Relaxed structures from a DFT study of an O vacancy near the interface of SiO2 on relaxed Si0.25Ge0.75(001)

They can include metastable forms and reference structures, such as a clean host or a free molecule. Learned potentials proposed many of the starting structures, and made any amorphous part.

A reaction's end (FGe70H5O71Si66), relaxed in r2SCAN:
213
Lattice="11.2212 0 0 0 11.2212 0 0.0683 0.5976 30.4881" pbc="T T T"
O 10.588 5.565 0.1
O 11.159 0.316 0.357
O 3.589 11.13 0.434
Ge 6.693 1.173 0.496
Ge 1.689 7.423 0.485
O 5.386 9.304 0.455
Si 4.811 4.826 0.713
Si 6.695 6.391 0.728
Si 0.988 1.491 0.809
Si 10.102 10.374 0.831
Si 9.643 4.497 0.883
Si 5.895 8.378 1.715
Si 2.78 0.379 1.815
Ge 5.687 2.937 1.921
Ge 2.923 5.815 1.874
Ge 8.359 0.186 2.031
Ge 0.118 8.643 1.962
Ge 11.061 3.038 2.102
Ge 8.325 5.752 2.322
Ge 4.193 1.602 3.325
Ge 1.47 4.403 3.329
Ge 4.316 7.264 3.287
Ge 7.063 9.818 3.323
Ge 1.601 10.025 3.313
Ge 9.88 7.268 3.42
Ge 9.727 1.594 3.516
Ge 7.029 4.189 3.585
Ge 0.054 0.131 4.744
Si 2.931 8.62 4.746
Ge 5.603 11.302 4.689
Si 2.843 2.999 4.752
Ge 5.586 5.74 4.79
Ge 0.047 5.779 4.777
Si 8.494 8.605 4.823
Si 8.452 2.936 4.987
Ge 1.455 1.587 6.134
Ge 1.491 7.216 6.123
Ge 7.083 7.157 6.145
Ge 7.013 1.48 6.189
Si 4.191 4.354 6.171
Si 9.878 4.373 6.202
Si 4.248 9.966 6.158
Si 9.873 9.972 6.169
Ge 2.862 0.147 7.549
Ge 5.651 8.581 7.538
Ge 5.603 2.949 7.552
Ge 0.045 2.973 7.569
Ge 2.836 5.762 7.562
Ge 8.479 5.752 7.585
Ge 0.045 8.585 7.559
Ge 8.479 11.334 7.58
Ge 4.223 1.566 9.015
Ge 9.858 1.562 8.991
Ge 1.456 4.347 9.004
Ge 7.067 4.314 8.986
Ge 4.244 7.18 8.974
Ge 9.856 7.183 9.01
Ge 7.071 9.935 8.997
Ge 1.47 9.958 9.003
Si 8.481 2.944 10.385
Si 2.859 2.982 10.401
Ge 5.63 5.735 10.376
Ge 11.239 5.722 10.411
Si 2.878 8.566 10.391
Si 8.452 8.571 10.394
Ge 0.038 11.361 10.414
Ge 5.655 11.355 10.402
Si 9.823 9.945 11.74
Ge 1.478 1.593 11.797
Ge 7.102 1.56 11.797
Si 4.237 4.346 11.768
Si 9.831 4.308 11.772
Ge 1.486 7.134 11.767
Ge 7.052 7.158 11.77
Si 4.256 9.941 11.758
Ge 8.437 5.696 13.147
Ge 11.204 8.528 13.075
Ge 2.922 11.366 13.149
Ge 5.665 3.014 13.155
Ge 11.247 2.986 13.209
Ge 2.869 5.691 13.223
Ge 5.619 8.558 13.191
Ge 8.498 11.325 13.205
Ge 1.408 9.937 14.414
Ge 9.871 7.066 14.53
Ge 4.353 1.571 14.588
Ge 9.85 1.581 14.637
Ge 7.098 9.878 14.621
Ge 1.462 4.313 14.71
Ge 7.016 4.405 14.667
Ge 4.167 7.204 14.658
Si 8.539 8.456 15.945
Si 2.678 8.595 15.932
Ge 0.086 11.317 15.941
Si 2.856 2.819 16.031
Si 8.445 2.987 15.997
Ge 5.768 11.339 16.027
Ge 0.069 5.817 16.1
Ge 5.588 5.876 16.136
Si 2.021 0.823 17.139
Si 10.319 9.49 17.105
Ge 3.776 10.356 17.058
Si 0.855 7.827 17.254
Si 7.19 1.541 17.38
Si 4.184 4.242 17.392
Ge 9.868 4.325 17.448
Si 7.334 7.269 17.625
H 6.592 5.137 17.722
H 10.84 3.318 18.089
F 7.065 4.364 18.088
O 8.414 0.896 18.307
O 3.182 5.088 18.44
O 6.628 8.466 18.54
H 3.978 9.974 18.52
Si 5.488 2.635 18.622
O 9.892 9.932 18.64
O 1.802 0.789 18.795
O 1.036 7.707 18.905
O 4.299 1.558 19.005
Si 8.732 5.768 19.068
Si 9.028 11.079 19.386
Si 2.854 1.598 19.729
Si 2.287 4.649 19.726
O 0.791 5.244 19.663
O 9.881 6.749 19.725
O 2.207 3.062 19.801
Si 0.261 6.75 19.963
Si 6.71 9.148 20.008
O 6.092 3.1 20.069
O 7.739 10.383 20.085
O 8.007 5.018 20.355
O 10.004 0.605 20.464
O 5.246 9.672 20.496
Si 6.666 4.317 20.959
O 5.511 5.453 21.007
O 2.913 5.154 21.118
O 7.19 8.007 21.068
O 3.085 1.066 21.219
O 3.918 7.536 21.26
O 0.604 7.196 21.475
Si 4.155 5.994 21.678
Si 4.415 8.999 21.727
Si 10.538 11.448 21.958
O 3.141 9.864 22.178
O 9.964 9.953 22.172
O 0.917 11.384 22.249
O 6.93 3.639 22.399
Si 2.531 11.354 22.401
Si 6.915 7.982 22.666
O 5.508 8.772 22.93
O 9.899 1.252 23.023
Si 0.478 6.937 23.062
O 6.855 6.463 23.187
O 4.168 5.825 23.286
O 11.008 5.513 23.378
O 8.105 8.664 23.474
Si 9.623 9.155 23.523
O 10.729 8.023 23.74
O 3.096 0.651 23.827
O 1.912 7.037 23.788
Si 6.578 3.094 23.879
O 5.196 2.26 23.986
O 7.711 2.03 24.318
Si 9.321 1.975 24.344
O 9.858 3.474 24.349
Si 3.186 6.329 24.474
Si 10.133 5.013 24.642
Si 7.162 5.921 24.687
Si 4.105 1.419 24.843
O 6.552 4.421 24.831
O 8.765 5.849 24.847
O 9.658 10.117 24.782
O 2.764 5.049 25.35
O 3.936 7.403 25.417
O 9.794 1.253 25.718
O 3.217 2.482 25.666
O 6.524 6.995 25.733
O 4.796 11.634 25.932
O 10.982 5.162 26.003
Si 10.222 10.944 26.004
O 0.616 10.814 26.1
Si 3.219 3.912 26.393
Si 5.181 7.617 26.432
O 5.223 9.191 26.833
O 4.655 4.243 27.05
Si 4.527 10.622 27.188
O 2.919 10.477 27.334
O 9.592 10.319 27.359
Si 1.433 11.054 27.484
O 2.197 3.861 27.619
Si 10.742 5.101 27.591
O 1.327 1.403 27.805
O 4.983 6.757 27.793
O 9.24 5.612 27.941
O 10.951 3.583 28.161
Si 5.235 5.204 28.205
O 6.801 4.807 28.316
O 0.598 6.114 28.268
Si 1.186 2.889 28.391
O 5.052 11.179 28.639
Si 10.319 9.767 28.694
O 0.66 10.24 28.655
O 10.359 8.169 28.873
Si 8.078 5.461 29.051
Si 0.195 7.091 29.501
O 4.526 4.984 29.643
H 7.456 2.32 29.744
O 7.55 6.859 29.732
O 9.513 10.399 29.937
O 1.579 2.852 29.951
O 8.669 4.495 30.234
Si 5.114 11.345 30.277
H 2.762 9.043 30.445

A reaction's end (FGe70H5O71Si66), relaxed in r2SCAN:
213
Lattice="11.2212 0 0 0 11.2212 0 0.0683 0.5976 30.4881" pbc="T T T"
O 10.591 5.562 0.104
O 11.161 0.319 0.352
O 5.389 9.305 0.449
O 3.59 11.13 0.431
Ge 6.693 1.175 0.493
Ge 1.692 7.427 0.495
Si 4.813 4.83 0.71
Si 6.696 6.394 0.73
Si 0.992 1.494 0.8
Si 10.106 10.378 0.834
Si 9.642 4.497 0.886
Si 5.895 8.382 1.714
Si 2.782 0.382 1.812
Ge 5.687 2.939 1.919
Ge 2.928 5.817 1.879
Ge 8.36 0.19 2.032
Ge 0.12 8.648 1.968
Ge 11.065 3.039 2.099
Ge 8.326 5.754 2.325
Ge 4.194 1.604 3.325
Ge 1.471 4.405 3.331
Ge 4.32 7.268 3.291
Ge 7.064 9.822 3.324
Ge 1.604 10.031 3.316
Ge 9.881 7.271 3.424
Ge 9.73 1.597 3.518
Ge 7.029 4.191 3.587
Si 2.933 8.624 4.749
Ge 5.604 11.307 4.691
Ge 0.055 0.135 4.75
Si 2.845 3.002 4.755
Ge 5.588 5.743 4.797
Ge 0.048 5.782 4.781
Si 8.495 8.609 4.827
Si 8.454 2.939 4.989
Ge 1.457 1.591 6.139
Ge 1.492 7.22 6.127
Ge 7.015 1.484 6.194
Si 4.192 4.357 6.177
Si 9.878 4.377 6.207
Ge 7.086 7.161 6.152
Si 4.25 9.971 6.162
Si 9.874 9.974 6.175
Ge 5.653 8.587 7.544
Ge 2.864 0.151 7.556
Ge 0.046 2.978 7.573
Ge 5.605 2.952 7.56
Ge 2.837 5.765 7.568
Ge 8.482 5.756 7.593
Ge 0.047 8.587 7.567
Ge 8.48 11.337 7.585
Ge 4.224 1.569 9.026
Ge 9.86 1.566 8.996
Ge 7.068 4.319 8.995
Ge 1.453 4.352 9.011
Ge 4.246 7.184 8.979
Ge 9.86 7.186 9.022
Ge 7.073 9.94 9.007
Ge 1.474 9.962 9.01
Si 8.486 2.95 10.392
Si 2.856 2.989 10.409
Ge 0.023 5.728 10.428
Ge 5.629 5.742 10.385
Si 2.882 8.57 10.398
Si 8.452 8.573 10.404
Ge 0.039 11.365 10.419
Ge 5.656 11.358 10.416
Si 9.824 9.949 11.747
Ge 1.477 1.597 11.804
Ge 7.104 1.572 11.804
Si 9.831 4.313 11.788
Si 4.225 4.362 11.777
Ge 1.497 7.142 11.782
Ge 7.048 7.165 11.783
Si 4.261 9.937 11.773
Ge 11.21 8.536 13.082
Ge 0.031 2.991 13.222
Ge 5.661 3.033 13.151
Ge 8.431 5.701 13.161
Ge 5.611 8.548 13.218
Ge 8.496 11.328 13.21
Ge 2.919 11.363 13.152
Ge 2.883 5.718 13.255
Ge 1.417 9.933 14.43
Ge 9.872 7.074 14.533
Ge 4.358 1.577 14.571
Ge 9.853 1.577 14.639
Ge 7.109 9.872 14.629
Ge 1.466 4.325 14.723
Ge 6.983 4.431 14.686
Ge 4.213 7.176 14.73
Si 2.898 2.849 16.021
Si 8.404 2.986 15.957
Si 8.545 8.449 15.963
Si 2.69 8.592 15.953
Ge 0.093 11.323 15.951
Ge 5.765 11.344 16.014
Ge 0.043 5.809 16.114
Ge 5.65 5.883 16.267
Si 2.033 0.868 17.12
Si 10.325 9.491 17.12
Ge 3.765 10.389 17.055
Si 0.857 7.817 17.263
Si 7.203 1.543 17.358
Si 4.228 4.266 17.405
Ge 9.758 4.322 17.417
Si 7.275 7.253 17.601
H 10.665 3.32 18.15
O 8.413 0.907 18.309
O 3.151 4.904 18.513
F 4.056 7.473 18.509
O 6.677 8.515 18.518
H 3.971 10.096 18.535
Si 5.514 2.655 18.555
O 9.894 9.943 18.654
O 1.805 0.839 18.776
O 1.036 7.657 18.914
O 4.282 1.658 18.992
Si 8.652 5.801 18.986
H 3.884 7.55 19.432
Si 9.031 11.096 19.391
O 9.848 6.726 19.64
O 0.743 5.183 19.671
Si 2.859 1.588 19.753
Si 2.231 4.573 19.798
Si 0.218 6.699 19.936
O 2.155 3.002 20.045
O 6.194 3.128 19.953
Si 6.729 9.164 19.992
O 7.746 10.406 20.111
O 7.936 5.055 20.267
O 10.007 0.624 20.47
O 5.258 9.674 20.504
Si 6.648 4.323 20.918
O 5.443 5.4 20.998
O 7.192 7.997 21.035
O 3.178 0.919 21.173
O 2.833 5.203 21.158
O 3.93 7.533 21.165
O 0.527 7.157 21.454
Si 4.119 5.989 21.676
Si 4.43 8.988 21.724
Si 10.56 11.459 21.953
O 3.141 9.796 22.226
O 9.982 9.968 22.18
O 0.946 11.384 22.209
O 6.916 3.616 22.343
Si 2.554 11.308 22.391
Si 6.932 7.949 22.632
O 5.504 8.696 22.918
O 9.956 1.264 23.039
Si 0.434 6.914 23.044
O 6.905 6.423 23.137
O 4.175 5.907 23.283
O 10.964 5.496 23.379
O 8.098 8.668 23.44
Si 9.616 9.157 23.516
O 10.707 8.012 23.732
O 3.101 0.639 23.811
Si 6.578 3.072 23.829
O 1.878 7.016 23.755
O 5.195 2.241 23.946
O 7.712 2.007 24.256
Si 9.321 1.966 24.345
O 9.833 3.471 24.398
Si 3.155 6.347 24.47
Si 10.112 5.013 24.666
Si 7.148 5.902 24.659
Si 4.111 1.411 24.823
O 6.547 4.397 24.782
O 9.632 10.099 24.789
O 8.743 5.846 24.882
O 2.771 5.038 25.317
O 3.871 7.425 25.434
O 3.231 2.482 25.644
O 9.756 1.236 25.726
O 6.463 6.983 25.666
O 4.802 11.634 25.917
O 10.985 5.186 26.007
Si 10.2 10.931 26.008
O 0.596 10.812 26.091
Si 3.225 3.911 26.375
Si 5.151 7.621 26.412
O 5.216 9.193 26.813
O 4.657 4.253 27.036
Si 4.523 10.625 27.175
O 2.912 10.484 27.308
O 9.582 10.303 27.365
Si 1.425 11.056 27.468
O 2.2 3.858 27.597
Si 10.748 5.111 27.596
O 1.322 1.406 27.784
O 4.986 6.762 27.777
O 9.246 5.622 27.946
O 10.954 3.588 28.151
Si 5.238 5.211 28.196
O 6.806 4.817 28.303
O 0.609 6.116 28.276
Si 1.189 2.89 28.378
O 0.659 10.244 28.646
O 5.043 11.176 28.63
Si 10.321 9.764 28.699
O 10.366 8.167 28.88
Si 8.079 5.467 29.052
Si 0.203 7.092 29.512
O 4.531 4.994 29.634
H 7.455 2.325 29.741
O 7.547 6.864 29.732
O 1.583 2.848 29.937
O 9.517 10.399 29.94
O 8.667 4.499 30.233
Si 5.113 11.345 30.27
H 2.762 9.047 30.447

A reaction's end (FGe70H5O71Si66), relaxed in r2SCAN:
213
Lattice="11.2212 0 0 0 11.2212 0 0.0683 0.5976 30.4881" pbc="T T T"
O 10.579 5.571 0.115
O 11.149 0.317 0.347
O 5.39 9.295 0.437
O 3.582 11.112 0.446
Ge 6.677 1.177 0.502
Ge 1.679 7.42 0.483
Si 4.804 4.818 0.713
Si 6.697 6.373 0.721
Si 0.98 1.481 0.822
Si 10.091 10.369 0.803
Si 9.656 4.49 0.905
Si 5.887 8.368 1.7
Si 2.766 0.365 1.823
Ge 5.668 2.933 1.93
Ge 2.909 5.808 1.867
Ge 8.348 0.179 2.016
Ge 0.097 8.639 1.95
Ge 11.06 3.029 2.119
Ge 8.314 5.74 2.328
Ge 4.171 1.599 3.329
Ge 1.459 4.405 3.335
Ge 4.297 7.263 3.273
Ge 7.045 9.817 3.312
Ge 1.574 10.019 3.311
Ge 9.858 7.27 3.417
Ge 9.704 1.588 3.513
Ge 7.006 4.187 3.589
Ge 0.027 0.127 4.742
Si 2.906 8.614 4.737
Ge 5.581 11.298 4.684
Si 2.822 2.998 4.756
Ge 5.556 5.741 4.782
Ge 0.022 5.78 4.775
Si 8.466 8.605 4.819
Si 8.427 2.93 4.985
Ge 1.422 1.588 6.129
Ge 1.462 7.219 6.12
Ge 7.044 7.161 6.136
Si 4.216 9.966 6.15
Ge 6.984 1.48 6.187
Si 4.165 4.36 6.169
Si 9.846 4.375 6.198
Si 9.841 9.974 6.166
Ge 5.571 2.952 7.547
Ge 5.613 8.583 7.534
Ge 2.826 11.367 7.539
Ge 11.23 2.973 7.564
Ge 2.804 5.764 7.558
Ge 8.433 5.754 7.572
Ge 11.231 8.587 7.554
Ge 8.445 11.335 7.577
Ge 4.18 1.573 9.001
Ge 9.819 1.566 8.991
Ge 7.028 4.318 8.986
Ge 1.413 4.354 8.994
Ge 4.2 7.188 8.972
Ge 9.797 7.196 8.992
Ge 7.028 9.944 8.992
Ge 1.428 9.967 8.998
Si 8.44 2.946 10.388
Si 2.813 2.984 10.387
Ge 5.586 5.743 10.371
Ge 11.169 5.726 10.377
Si 2.824 8.572 10.387
Si 8.408 8.59 10.393
Ge 5.609 11.367 10.39
Ge 11.217 11.367 10.416
Ge 1.384 7.147 11.729
Si 4.206 9.96 11.743
Ge 1.433 1.604 11.796
Ge 7.052 1.565 11.797
Si 9.791 4.315 11.768
Si 4.177 4.355 11.75
Ge 7.005 7.176 11.76
Si 9.772 9.966 11.754
Ge 5.616 3.029 13.139
Ge 8.403 5.717 13.129
Ge 11.139 8.54 13.091
Ge 2.873 11.375 13.147
Ge 11.204 2.996 13.217
Ge 2.742 5.689 13.151
Ge 5.556 8.573 13.168
Ge 8.45 11.349 13.233
Ge 1.345 9.961 14.419
Ge 4.025 7.202 14.527
Ge 4.306 1.592 14.573
Ge 6.961 4.448 14.632
Ge 9.808 7.072 14.56
Ge 7.054 9.862 14.623
Ge 9.804 1.627 14.676
Ge 1.41 4.322 14.73
Si 2.626 8.595 15.905
Si 2.833 2.835 16.047
Si 8.396 3.092 16.024
Ge 5.411 5.883 15.958
Si 8.442 8.413 16.004
Ge 11.249 11.323 15.971
Ge 5.744 11.371 15.996
Ge 11.237 5.83 16.14
Ge 3.76 10.353 17.014
Si 2.01 0.819 17.133
Si 10.266 9.46 17.118
Si 7.226 1.552 17.333
Si 4.274 4.25 17.317
Si 0.824 7.834 17.286
Si 6.819 7.254 17.387
Ge 9.799 4.392 17.551
H 10.756 3.333 18.126
O 8.457 0.875 18.222
F 6.886 5.855 18.281
Si 5.583 2.678 18.526
O 3.447 5.055 18.527
O 6.382 8.399 18.486
H 3.952 9.984 18.482
H 8.578 7.1 18.718
O 9.895 9.899 18.665
O 1.892 0.765 18.799
O 1.011 7.756 18.942
O 4.408 1.614 18.98
Si 8.993 11.057 19.342
Si 8.984 5.818 19.369
O 1.054 5.277 19.614
Si 2.964 1.577 19.707
O 2.294 3.027 19.792
Si 2.495 4.601 19.757
O 6.213 3.296 19.887
Si 6.608 9.121 19.928
O 7.649 10.353 19.928
Si 0.52 6.724 20.095
O 10.163 6.511 20.253
O 9.931 0.611 20.435
O 8.098 5.041 20.492
O 5.177 9.672 20.481
Si 6.707 4.374 20.968
O 7.149 8.023 21.006
O 5.592 5.528 21.096
O 3.222 1.017 21.185
O 3.062 5.03 21.198
O 3.901 7.519 21.28
O 1.019 7.16 21.566
Si 4.207 6.002 21.747
Si 4.383 8.994 21.733
Si 10.562 11.473 21.897
O 10.084 9.948 22.107
O 0.954 11.497 22.145
O 3.11 9.854 22.207
O 6.875 3.564 22.353
Si 2.561 11.377 22.37
Si 6.932 8.03 22.617
O 5.51 8.785 22.909
O 9.897 1.232 22.988
Si 0.605 6.919 23.109
O 6.933 6.527 23.187
O 11.161 5.473 23.399
O 4.195 5.893 23.356
O 8.123 8.782 23.364
Si 9.677 9.15 23.44
O 10.699 7.942 23.609
O 3.103 0.686 23.803
Si 6.594 3.099 23.873
O 5.215 2.272 24.034
O 1.933 7.113 23.999
Si 9.35 1.966 24.315
O 7.741 2.051 24.309
O 9.922 3.453 24.317
Si 10.216 4.989 24.623
Si 3.234 6.363 24.574
Si 7.242 5.948 24.67
O 9.79 10.059 24.733
O 6.607 4.454 24.786
O 8.848 5.839 24.797
Si 4.109 1.416 24.852
O 2.812 5.051 25.398
O 4.021 7.407 25.51
O 9.815 1.214 25.674
O 3.226 2.469 25.693
O 6.624 7.007 25.748
O 4.788 11.603 25.923
O 11.018 5.124 26.013
Si 10.279 10.917 25.967
O 0.672 10.834 26.102
Si 3.256 3.898 26.424
Si 5.291 7.619 26.483
O 5.314 9.194 26.886
O 4.703 4.227 27.057
Si 4.557 10.607 27.2
O 9.63 10.284 27.311
O 2.952 10.419 27.353
Si 1.477 11.033 27.498
Si 10.766 5.06 27.598
O 2.247 3.849 27.661
O 1.409 1.378 27.849
O 5.107 6.739 27.832
O 9.26 5.563 27.946
O 10.988 3.54 28.155
Si 5.285 5.172 28.224
O 0.607 6.081 28.288
Si 1.23 2.869 28.414
O 6.836 4.732 28.353
O 0.674 10.218 28.649
O 5.057 11.207 28.643
Si 10.333 9.749 28.666
O 10.364 8.151 28.855
Si 8.107 5.415 29.068
Si 0.193 7.078 29.502
O 4.537 4.963 29.643
H 7.428 2.328 29.746
O 7.568 6.817 29.736
O 9.519 10.398 29.897
O 1.59 2.857 29.982
O 8.703 4.46 30.255
Si 5.109 11.347 30.283
H 2.755 9.041 30.451

A reaction's end (FGe70H5O71Si66), relaxed in HSE06:
213
Lattice="11.2212 0 0 0 11.2212 0 0.0683 0.5976 30.4881" pbc="T T T"
O 10.576 5.574 0.116
O 11.16 0.312 0.37
O 3.599 11.121 0.444
Ge 6.694 1.169 0.493
Ge 1.689 7.42 0.504
O 5.391 9.298 0.455
Si 4.815 4.834 0.726
Si 0.991 1.489 0.795
Si 6.696 6.39 0.75
Si 10.109 10.37 0.844
Si 9.638 4.501 0.897
Si 5.894 8.38 1.721
Si 2.781 0.383 1.812
Ge 5.689 2.934 1.921
Ge 2.926 5.816 1.891
Ge 8.359 0.187 2.035
Ge 0.122 8.643 1.979
Ge 11.07 3.039 2.1
Ge 8.327 5.754 2.343
Ge 4.191 1.606 3.328
Ge 1.473 4.402 3.339
Ge 4.318 7.271 3.296
Ge 7.065 9.819 3.329
Ge 1.605 10.034 3.321
Ge 9.882 7.273 3.436
Ge 9.73 1.598 3.517
Ge 7.026 4.184 3.592
Ge 0.055 0.136 4.75
Ge 5.603 11.306 4.69
Si 2.846 3.002 4.761
Ge 5.588 5.743 4.796
Ge 0.049 5.78 4.786
Si 2.935 8.628 4.754
Si 8.494 8.61 4.835
Si 8.455 2.937 4.993
Ge 1.457 1.591 6.141
Ge 1.494 7.221 6.129
Ge 7.014 1.481 6.193
Si 4.192 4.358 6.178
Si 9.877 4.376 6.208
Ge 7.085 7.159 6.154
Si 4.25 9.973 6.165
Si 9.876 9.977 6.176
Ge 5.653 8.587 7.544
Ge 2.865 0.153 7.557
Ge 0.046 2.978 7.573
Ge 5.606 2.953 7.558
Ge 2.838 5.766 7.569
Ge 8.483 5.755 7.594
Ge 0.047 8.589 7.567
Ge 8.48 11.337 7.586
Ge 4.224 1.572 9.027
Ge 9.86 1.568 8.996
Ge 7.068 4.319 8.995
Ge 1.454 4.353 9.012
Ge 4.245 7.187 8.979
Ge 9.859 7.188 9.022
Ge 7.074 9.94 9.007
Ge 1.475 9.963 9.011
Si 2.857 2.991 10.409
Si 8.487 2.951 10.392
Ge 0.023 5.73 10.427
Ge 5.629 5.744 10.384
Si 2.883 8.572 10.398
Si 8.452 8.574 10.405
Ge 0.04 11.367 10.418
Ge 5.657 11.359 10.414
Si 9.824 9.951 11.742
Ge 1.478 1.598 11.804
Ge 7.105 1.574 11.802
Si 9.83 4.316 11.784
Si 4.224 4.365 11.773
Ge 1.498 7.144 11.781
Ge 7.047 7.167 11.784
Si 4.262 9.938 11.769
Ge 5.662 3.036 13.145
Ge 11.21 8.539 13.078
Ge 2.923 11.363 13.149
Ge 0.03 2.996 13.219
Ge 8.431 5.702 13.159
Ge 5.609 8.551 13.218
Ge 8.496 11.328 13.206
Ge 2.885 5.721 13.252
Ge 1.42 9.934 14.426
Ge 9.87 7.08 14.529
Ge 4.362 1.578 14.564
Ge 9.851 1.58 14.633
Ge 7.111 9.873 14.627
Ge 1.466 4.331 14.717
Ge 6.983 4.431 14.683
Ge 4.211 7.18 14.731
Ge 0.098 11.329 15.936
Si 2.901 2.852 16.005
Si 8.403 2.985 15.955
Si 8.545 8.452 15.963
Si 2.684 8.595 15.956
Ge 5.767 11.349 16.008
Ge 0.039 5.814 16.106
Ge 5.653 5.884 16.26
Ge 3.764 10.398 17.047
Si 2.037 0.88 17.105
Si 10.327 9.502 17.108
Si 0.845 7.822 17.26
Si 7.202 1.548 17.359
Si 4.23 4.261 17.39
Ge 9.765 4.318 17.407
Si 7.283 7.245 17.597
H 10.673 3.317 18.142
O 8.401 0.92 18.323
Si 5.506 2.655 18.546
O 3.153 4.893 18.495
F 4.021 7.488 18.509
O 6.682 8.494 18.525
H 3.972 10.111 18.529
O 9.9 9.97 18.635
O 1.8 0.866 18.758
O 1.009 7.656 18.909
O 4.274 1.657 18.971
Si 8.653 5.786 18.975
H 3.886 7.564 19.434
Si 9.033 11.103 19.389
O 9.844 6.7 19.645
Si 2.857 1.595 19.74
O 0.752 5.18 19.654
Si 2.24 4.577 19.784
O 6.164 3.131 19.949
Si 0.213 6.686 19.932
O 2.17 3.011 20.05
Si 6.738 9.158 19.99
O 7.758 10.394 20.1
O 7.922 5.035 20.241
O 10.006 0.622 20.477
O 5.271 9.678 20.495
Si 6.641 4.315 20.911
O 5.449 5.4 21.015
O 7.194 8.001 21.042
O 2.843 5.222 21.133
O 3.176 0.92 21.155
O 3.951 7.543 21.16
O 0.521 7.131 21.453
Si 4.122 5.999 21.672
Si 4.442 8.999 21.717
Si 10.568 11.466 21.956
O 3.152 9.807 22.212
O 9.996 9.98 22.198
O 0.954 11.393 22.203
O 6.92 3.605 22.329
Si 2.561 11.316 22.379
Si 6.932 7.964 22.636
O 5.51 8.718 22.914
O 9.972 1.272 23.042
Si 0.424 6.902 23.044
O 6.901 6.443 23.145
O 4.154 5.917 23.276
O 10.952 5.488 23.386
O 8.097 8.687 23.436
Si 9.617 9.158 23.52
O 10.694 8.001 23.717
O 3.11 0.646 23.797
Si 6.584 3.067 23.817
O 1.859 7.007 23.768
O 5.22 2.213 23.94
O 7.733 2.027 24.252
Si 9.338 1.965 24.352
O 9.874 3.458 24.432
Si 3.145 6.348 24.472
Si 10.11 5.009 24.677
Si 7.135 5.899 24.656
Si 4.122 1.405 24.816
O 6.525 4.398 24.759
O 9.636 10.072 24.808
O 8.726 5.816 24.88
O 2.783 5.037 25.322
O 3.866 7.423 25.433
O 3.26 2.49 25.63
O 9.751 1.216 25.725
O 6.454 6.974 25.669
O 4.792 11.623 25.919
O 10.969 5.215 26.018
Si 10.197 10.917 26.017
O 0.592 10.797 26.098
Si 3.234 3.908 26.376
Si 5.144 7.616 26.411
O 5.209 9.186 26.813
O 4.653 4.251 27.06
Si 4.517 10.617 27.179
O 2.909 10.479 27.314
O 9.58 10.302 27.378
Si 1.422 11.047 27.47
O 2.196 3.84 27.584
Si 10.739 5.11 27.604
O 1.318 1.397 27.772
O 4.982 6.76 27.775
O 9.24 5.613 27.967
O 10.952 3.58 28.132
Si 5.234 5.216 28.211
O 6.799 4.819 28.324
O 0.602 6.101 28.297
Si 1.181 2.88 28.364
O 5.038 11.163 28.634
Si 10.324 9.76 28.705
O 0.659 10.243 28.65
O 10.375 8.165 28.876
Si 8.073 5.465 29.071
Si 0.196 7.087 29.52
O 4.53 5.015 29.65
H 7.455 2.321 29.739
O 7.542 6.857 29.753
O 1.567 2.834 29.923
O 9.526 10.387 29.951
O 8.663 4.499 30.25
Si 5.113 11.334 30.274
H 2.759 9.037 30.449
